DFT results

| Compound | Space group | Theory | Formation energy [eV per atom] |
|---|---|---|---|
| IrSbP | Pc | r2SCAN+rVV10 | -0.56 |